Calculated properties

Calculations on RuMg2Er2 [I4/mmm, #139] with r2SCAN yield a u_rms,∥c(Er, 298 K) of 0.095 Å, an rms displacement of Er perpendicular to c at 298 K of 0.085 Å, a u_rms,∥c(Mg, 298 K) of 0.117 Å, an rms displacement of Mg perpendicular to c at 298 K of 0.119 Å, a u_rms,∥c(Ru, 298 K) of 0.099 Å and an rms displacement of Ru perpendicular to c at 298 K of 0.074 Å.
Calculations on CrCoSbO6 [P4_2nm, #102] (at 600 K) with r2SCAN+U yield a κph of 9.3 W m-1 K-1, an isotope-pure lattice thermal conductivity (LTC) of 9.4 W m-1 K-1, a lattice thermal conductivity of a polycrystal with 100 nm grains of 6.9 W m-1 K-1, a lattice thermal diffusivity (D_lat) of 2.5 mm²/s, a ρc_v of 3.76 MJ/(m³ K) and an anharmonic phonon linewidth as a percentage of phonon frequency (weighted by heat capacity) of 2.0.
Calculations on MoMg3N4 [C2/m, #12] (at 600 K) with r2SCAN yield a cubic force at classical thermal amplitudes (% of harmonic) of 20, a Γ_4ph as a percentage of Γ_total for heat-carrying phonons of 9 and an off-diagonal contribution to lattice thermal conductivity in percent of 9.
Calculations on Lu3Gd5O12 [I2_12_12_1, #24] (at 600 K) with r2SCAN yield a cubic force at classical thermal amplitudes (% of harmonic) of 21, a Γ_4ph as a percentage of Γ_total for heat-carrying phonons of 5 and an off-diagonal contribution to lattice thermal conductivity in percent of 17.
With r2SCAN, we obtain for ZrMg2N2 [P-3m1, #164] an a-axis resistivity at 300 K of 12 μΩ cm and a ρ (I ∥ c) at 300 K of 82 μΩ cm.
With r2SCAN, we obtain for ZnNdSbO [P4/nmm, #129] (at 300 K) a median mean free path (MFP) of heat-conducting phonons of 12 nm, a median phonon group velocity (heat-carrying modes) of 2.0 km s⁻¹ and a median lifetime of heat-carrying phonons of 6.9 ps.
Calculations on RhNbSi [Pnma, #62] with HSE06+SOC yield a thermopower S (undoped, T = 300 K) of 9 uV/K, a thermopower S (undoped, T = 600 K) of 9 uV/K and a thermopower S (undoped, T = 900 K) of 8 uV/K.
Calculations on Hf2LaF11 [Ibam, #72] with r2SCAN yield a mean on-site interatomic force constant (IFC) for La of 222 N/m, a mean on-site interatomic force constant (IFC) for Hf of 489 N/m and a mean on-site interatomic force constant (IFC) for F of 124 N/m.
With HSE06+SOC, we obtain for hole-type charge carriers in AlSrSi5O2N7 [P1, #1] a thermopower at 600 K for a doping level of 1e+18 cm⁻³ of 690 uV/K, a thermopower at 600 K for a doping level of 1e+19 cm⁻³ of 492 uV/K, a thermopower at 600 K for a doping level of 1e+20 cm⁻³ of 296 uV/K and a thermopower at 600 K for a doping level of 1e+21 cm⁻³ of 119 uV/K.
Calculations on GaInZnTe4 [I-4, #82] with r2SCAN+SOC yield an intrinsic a-axis conductivity per unit relaxation time (σa/τ) at T = 600 K of 3.1e-05 ×10¹⁸ per Ω m s, an intrinsic a-axis conductivity per unit relaxation time (σa/τ) at T = 900 K of 0.0037 ×10¹⁸ per Ω m s, an intrinsic σ/τ along c at 600 K of 2.4e-05 ×10¹⁸ per Ω m s and an intrinsic σ/τ along c at 900 K of 0.0028 ×10¹⁸ per Ω m s.
With r2SCAN+rVV10, we obtain for IrS4 [P2_1/c, #14] (at 600 K) a phonon frequency below which 50% of the heat is carried of 43 1/cm and a phonon frequency below which 90% of the heat is carried of 99 1/cm.
With r2SCAN+SOC, we obtain for mobile electrons in GeSiO4 [P3_121, #152] a largest ratio of power factor to scattering time at 300 K of 2.9 ×10¹⁰ W/(m K² s), a largest ratio of power factor to scattering time at 600 K of 8.1 ×10¹⁰ W/(m K² s) and a largest ratio of power factor to scattering time at 900 K of 14 ×10¹⁰ W/(m K² s).